## CuHBS3O12 in P-1
r2SCAN+U results
quadrupole coupling size (B): 0.302 MHz
highest NQR line (B): 0.159 MHz

## Mg₃RuRh₂In₃ in P6̄2m
r²SCAN results
quadrupole coupling size (In): 245 MHz
highest NQR line (In): 39.1 MHz